{"formula": "TiNb3Li4", "sg": "Im-3m", "xc": "SevenNet-0 (machine-learned potential)", "shear modulus (VRH average) [GPa]": 22.09, "aggregate Young's modulus Y (VRH) [GPa]": 60.63, "highest Gamma-point phonon wavenumber of the calculated cell [cm^-1]": 455.2}
{"formula": "Y9Sc2InN12", "sg": "C2/m", "xc": "PET-OMAD-S (machine-learned potential)", "shear modulus (VRH average) [GPa]": 115.8, "aggregate Young's modulus Y (VRH) [GPa]": 282.9, "highest Gamma-point phonon wavenumber of the calculated cell [cm^-1]": 580.1, "ΔE_mix vs. R3̄m Y₃ScN₄ and R3̄m Y₃InN₄ [meV per atom]": 5.442, "VRH Poisson's ratio": 0.221, "longitudinal sound velocity v_l (polycrystalline) [km/s]": 7.364}